First-principles data

Q: What does r²SCAN give for the point defect Sb_Cd (site 1 of 2) in monoclinic MgCdTe2 (No. 8) (1-in-12 replacement)?
A: The substitution energy E_sub is 2.49 eV.

Q: What does mBJ give for Tl2CdTiO4 (I-4)?
A: The absorption edge at α = 10 μm⁻¹ is 3.466 eV, the 589 nm reflectivity is 14.16 %, the real part of the complex refractive index at 589 nm is 2.207, the imaginary refractive index (589 nm) is 0.000, the real part of the complex refractive index at 193 nm is 2.068 and the imaginary refractive index (193 nm) is 1.265.

Q: What does r²SCAN give for the (10-10) surface of TiNb2Mo4Al (R-3m) (6.5 Å film)?
A: The average distance from each atom to its closest neighbor is 2.595 Å, the height difference between the highest and lowest nuclei in the film is 5.249 Å and the shortest interatomic contact is 2.449 Å.

Q: What does HISS give for the point defect Hg_Au in tetragonal Pd2AuZn (No. 123) (1-in-8 replacement)?
A: The DOS near E_F (about ±0.4 eV) is 0.192 states/eV per atom.

Task: estimate the rev-vdW-DF2 result for tetragonal Mg2Ir2Si (No. 127) (remark: doubtful: it includes the strain energy of another functional's geometry).
Answer: formation energy from the elements -0.48 eV/atom

Q: What does HSE06 give for orthorhombic Pb3ZnSSe3 (No. 38)?
A: The calculated VBM–CBM gap is 0.99 eV.

Q: What does HSE06 give for NaAuBr2 (R-3m) (remark: doubtful)?
A: The hole conductivity effective mass (directional harmonic mean) is 1.547 m_0.

Task: estimate the r2SCAN+D3(BJ) result for monoclinic NbW3S4Te4 (No. 6).
Answer: unit cell dimension a 5.858 Å, length of lattice vector b 3.389 Å and unit-cell edge length c 13.46 Å

Q: What does rev-vdW-DF2 give for a two-dimensional crystal of monoclinic TiMoSe4 (No. 12) (number of layers: 2)?
A: The vacuum work function is 5.83 eV.

Task: estimate the vdW-DF-cx result for the (110) surface of Sc3Ru2Ni (P4/mmm) (9.0 Å film).
Answer: DOS near E_F (about ±0.2 eV) 0.792 states/eV per atom

Task: estimate the sX-LDA result for Ba4Si5Ge3 (R3) (remark: doubtful: the gap is so narrow that the bands may be crossed or inverted).
Answer: calculated VBM–CBM gap 0.13 eV

Task: estimate the HISS+SOC result for the (100) surface plane of monoclinic Mg2HfO4 (No. 12) (slab thickness = 21.1 Å).
Answer: EA 1.61 eV

Q: What does HSE06 give for YPo (Fm-3m)?
A: The DOS near E_F (about ±0.4 eV) is 0.570 states/eV per atom.

Q: What does HSE06 give for the (110) surface plane of cubic PdAl2 (No. 225) (slab thickness = 10.4 Å)?
A: The vacuum work function is 4.51 eV.

Q: What does r2SCAN+rVV10 give for W4ZrTiMo2S16 (Amm2)?
A: The formation energy from the elements is -1.07 eV/atom.

Task: estimate the HSE06 result for the point defect Br_O (site 4 of 5) in pseudowollastonite-type SrSiO3 (1-in-18 replacement).
Answer: calculated maximum gap around the Fermi energy 3.322 eV, calculated gap between the highest occupied and lowest unoccupied levels 1.937 eV, total magnetization of the cell 1 μB and highest spin magnetic moment among all atomic sites 0.124 μB

Q: What does r²SCAN give for the point defect v_O^× (site 6 of 8) in monoclinic Ti3SiO8 (No. 8) (36-site supercell)?
A: The total magnetization of the cell is 2 μB and the highest spin magnetic moment among all atomic sites is 0.362 μB.

Q: What does WC give for the point defect v_La^× in orthorhombic CsLaCdTe3 (No. 63) (36-atom simulation cell, with respect to the elemental phases) (remark: doubtful: it includes the strain energy of another functional's geometry)?
A: The E_f is 6.57 eV.

Q: What does r²SCAN give for the point defect Va_V^× (site 1 of 2) in rhombohedral ZrV3C4 (No. 166) (32-site supercell)?
A: The DOS near E_F (about ±0.4 eV) is 0.410 states/eV per atom.

Q: What does r²SCAN give for the point defect Sr_Ba in tetragonal NaBaNb2O6 (No. 123) (16.7% Sr substitution)?
A: The DOS near E_F (about ±0.4 eV) is 0.169 states/eV per atom.

Q: What does r2SCAN-L give for Ga substituting for Al (site 1 of 3) in AgAl5 (P4/mmm) (1 in 20) (remark: doubtful: it includes the strain energy of another functional's geometry)?
A: The substitution energy E_sub is 0.25 eV.

Task: estimate the N12 result for the point defect Sb_Sn (next to 4 Ag, 2 Cu and 8 Ni) in tetragonal Ni8AgCu3Sn4 (No. 123) (1-in-8 replacement).
Answer: DOS near E_F (about ±0.4 eV) 0.530 states/eV per atom

Task: estimate the r²SCAN result for the point defect Zr_Ca in orthorhombic CaIr2Sn2 (No. 67) (1-in-6 replacement).
Answer: unit cell dimension a 6.132 Å, length of lattice vector b 6.155 Å, unit-cell edge length c 11.15 Å, average distance from the impurity site to the 16 nearest atoms 3.401 Å and lattice volume change on a per-atom basis -1.845 %

Task: estimate the vdW-DF2 result for a neutral Zn vacancy (site 2 of 2) in Hg2Zn2Se3Te (R3m) (32-atom cell) (remark: doubtful).
Answer: total magnetization of the cell 0.219 μB and highest spin magnetic moment among all atomic sites 0.049 μB

Q: What does PBEsol give for a (100) surface slab of FeNi4 (~7 Å slab cut parallel to {211} of the cubic parent structure, with Co occupying the outermost Ni sites)?
A: The DOS near E_F (about ±0.2 eV) is 1.383 states/eV per atom, the spin polarisation near the Fermi level is -75.21 % and the highest spin magnetic moment among all atomic sites is 2.681 μB.

Task: estimate the HSE06 result for the point defect As_S in orthorhombic Cu2CdGeS2Te2 (No. 42) (1-in-8 replacement).
Answer: substitution energy E_sub 1.47 eV

Task: estimate the HSE06 result for the (001) surface plane of orthorhombic ScAgSe2 (No. 19) (slab thickness = 13.1 Å).
Answer: average distance from each atom to its closest neighbor 2.635 Å, height difference between the highest and lowest nuclei in the film 12.69 Å and shortest interatomic contact 2.507 Å

Task: estimate the r²SCAN result for monoclinic Ag6Al5 (No. 8).
Answer: unit cell dimension a 14.77 Å, length of lattice vector b 2.916 Å and unit-cell edge length c 8.424 Å

Q: What does r²SCAN give for cubic Fe3CoN4 (No. 215)?
A: The crystallographic density D_x is 6.291 g/cm3, the average distance from each atom to its closest neighbor is 1.818 Å, the unit cell dimension a is 4.209 Å, the mean Co–neighbor distance (4 nearest neighbors) is 1.849 Å and the mean Fe–neighbor distance (4 nearest neighbors) is 1.814 Å.

Q: What does PBEsol give for the point defect C_N in pyrite-type GeN2 (1-in-16 replacement)?
A: The substitution energy E_sub is 1.57 eV.

Q: What does LDA give for MoPd6Al (P4/mmm)?
A: The DOS near E_F (about ±0.4 eV) is 0.706 states/eV per atom.

Task: estimate the r²SCAN result for the (110) surface plane of cubic HfFeIrGa (No. 216) (slab thickness = 8.7 Å).
Answer: average distance from each atom to its closest neighbor 2.611 Å, height difference between the highest and lowest nuclei in the film 6.850 Å and shortest interatomic contact 2.589 Å